According to r²SCAN+rVV10, monoclinic BiGeTe₃ [C2/m] has a formation energy from the elements of -0.19 eV atom⁻¹.

According to r²SCAN, rhombohedral lithium antimonate [R3c] has a formation energy from the elements of -1.83 eV atom⁻¹.

At the vdW-DF3-opt2 level, trigonal CaSb₂Br₂ [P-3m1] shows a formation energy from the elements of -1.20 eV atom⁻¹.

According to r²SCAN, Zr3SbO8 [P1] has a formation energy from the elements of -3.12 eV atom⁻¹.

At the r²SCAN level, AgF3 [P6122] shows a formation energy from the elements of -1.16 eV atom⁻¹.

According to r²SCAN+rVV10, CdSiP2 [I-42d] has a formation energy from the elements of -0.28 eV atom⁻¹. Experimentally, it has a formation enthalpy of -108.8 kJ/mol, or -0.2819 eV/atom.

At the r²SCAN+rVV10 level, Y4PtTe5 [C2/m] shows a formation energy from the elements of -1.37 eV atom⁻¹.

At the r²SCAN level, rhombohedral Pt₃CuAg₂ [R-3m] shows a formation energy from the elements of -0.11 eV atom⁻¹.

At the r²SCAN level, orthorhombic GdSn₂₂SbO₄₈ [Cmm2] shows a formation energy from the elements of -1.91 eV atom⁻¹.

According to r²SCAN+rVV10, GdAg16Hg7GaGe7Te16Se16 [P2] has a formation energy from the elements of -0.21 eV atom⁻¹.

At the r²SCAN+rVV10 level, monoclinic Cs₄SnGeSi₂ [C2/c] shows a formation energy from the elements of -0.26 eV atom⁻¹.

According to r²SCAN, orthorhombic SrRhAl₄ [Cmcm] has a formation energy from the elements of -0.50 eV atom⁻¹.

According to r²SCAN, triclinic Hf₇Ge₁₅O₄₀(BO₄)(AsO₄) [P1] (spin-restricted) has a formation energy from the elements of -2.30 eV atom⁻¹.

According to r²SCAN, Zr3Ir2Au3Cd [Cm] has a formation energy from the elements of -0.62 eV atom⁻¹.

At the r²SCAN+rVV10 level, orthorhombic Cs₂MgGeTe₄ [Fddd] shows a formation energy from the elements of -0.85 eV atom⁻¹.

At the r²SCAN+rVV10 level, hexagonal SrCaBi₂ [P-6m2] shows a formation energy from the elements of -0.97 eV atom⁻¹.

According to r²SCAN, CsPb26Se26F [Fm-3m] has a formation energy from the elements of -0.73 eV atom⁻¹.

According to r²SCAN, orthorhombic K₂Zn₂PdO₄ [Pbam] has a formation energy from the elements of -1.26 eV atom⁻¹.

At the r²SCAN level, YIr2O6 [P-31m] shows a formation energy from the elements of -1.66 eV atom⁻¹.

At the r²SCAN level, tetragonal Ni₁₄RuZn₅N₄ [P4/m] shows a formation energy from the elements of -0.14 eV atom⁻¹.

At the HSE06 level, tetragonal CsNbTeO₆ [P4₁22] shows a formation energy from the elements of -1.93 eV atom⁻¹.

At the r²SCAN+D4 level, monoclinic Ta₂Te₃ [C2/m] shows a formation energy from the elements of -0.42 eV atom⁻¹.

At the r²SCAN+U level, wilhelmkleinite (ZnFe₂(AsO₄)₂(OH)₂) shows a formation energy from the elements of -1.52 eV atom⁻¹.

At the r²SCAN level, monoclinic CuGaSi₂O₆ [C2/c] shows a formation energy from the elements of -2.31 eV atom⁻¹.

At the r²SCAN level, triclinic Ca₁₅Ge₈SiO₃₂ [P1] shows a formation energy from the elements of -2.77 eV atom⁻¹.

At the r²SCAN+rVV10 level, monoclinic Cu₂HgSnTe₄ [P2₁/m] (spin-restricted) shows a formation energy from the elements of -0.11 eV atom⁻¹.

At the r²SCAN level, cubic Nb₄W₅ [Im-3m] shows a formation energy from the elements of -0.04 eV atom⁻¹.

According to r²SCAN+rVV10, orthorhombic In₈Se₇S₅ [Imm2] has a formation energy from the elements of -0.70 eV atom⁻¹.

At the r²SCAN+rVV10 level, VAlSi30C32 [P-43m] shows a formation energy from the elements of -0.28 eV atom⁻¹.

At the r²SCAN+rVV10 level, trigonal Zr₂N₂Te [P-3m1] shows a formation energy from the elements of -1.70 eV atom⁻¹.

At the HSE06 level, tetragonal MgZnO₂ [P4/mmm] shows a formation energy from the elements of -2.11 eV atom⁻¹.

According to r²SCAN+rVV10, AgNiVO4 [Pnma] has a formation energy from the elements of -1.70 eV atom⁻¹.